According to r²SCAN+rVV10, a gain peak (mostly the scissor of NH2 bonded to Hf) in the infrared difference spectrum (after less before, reacting groups only, field normal to the surface, 20 cm-1 line width) of the step O-HfI3* + NH3 → O-HfI2(NH2)* + HI (earlier: HfI4 binds at O-H and loses I as HI) on α-cristobalite SiO2(101) slab bearing 4.9 single silanols (≡Si-OH) per square nanometer of surface (simulation cell of 1.6 nm²) (remark: such values missed their lab check in r2SCAN+rVV10; the product may have lower forms) has a harmonic frequency of 1532 1/cm. At the DFT (PBEsol) level, the band of the wag of NH2 bonded to Ge (mixed with the Ge-N stretch of NH2 bonded to Ge; one mode per cell) at the reacting site after the step NH3(g) → NH2* + H* (at neighbouring atoms of two dimers in one row (bare Ge and bare Ge)) on pristine Si(001)(2×1) (simulation cell of 2.4 nm²) (remark: the product may have lower forms) shows a harmonic frequency of 658 1/cm. At the rev-vdW-DF2 level, the band of the N-H stretch of hydrogen-bonded NH2 bonded to Hf and Si (one mode per cell) at the reacting site after the step N-H* + Hf(NMe2)4 → N-Hf(NMe2)3* + HNMe2 on β-Si3N4(10-10) with 4.5 NH2 and 4.5 NH per nm² (1.3 nm² cell) (remark: such values missed their lab check in r2SCAN+rVV10; the product may have lower forms) shows a harmonic frequency of 3042 1/cm. According to rev-vdW-DF2, the band of the rock of CH3 bonded to N (mixed with the wag of CH2 bonded to two Mo and N; 2 modes per cell) at the reacting site after the step NMe2* → MeN=CH2* + H* (earlier: NMe2 is adsorbed alone) on adsorbate-free Mo(110) (simulation cell of 1.1 nm²) (remark: such values missed their lab check in r2SCAN+rVV10; the product may have lower forms) has an intensity-weighted harmonic frequency ΣI_iω_i/ΣI_i of 1074 1/cm. According to r²SCAN+rVV10, a gain peak (mostly the umbrella of CH3 bonded to Al) in the infrared difference spectrum (after less before, reacting groups only, field normal to the surface, 20 cm-1 line width) of the step O-H* + AlMe3 → O-AlMe2* + CH4 on hydroxylated (-111) surface of monoclinic HfO2 with 2.3 terminal OH/nm² and 2.3 bridging OH/nm² (simulation cell of 1.3 nm²) (remark: such values missed their lab check in r2SCAN+rVV10; the product may have lower forms) has a harmonic frequency of 1211 1/cm. At the PBEsol at r²SCAN's lattice level, a complex of B incorporated on the Ga sublattice and As incorporated on the N sublattice in wurtzite GaN (charge 0, Cs symmetry, local vibrational mode: the 3rd highest of 5, in a phonon gap) (remark: its lab check passed, but had no case like this) shows a harmonic vibrational frequency of 433 1/cm.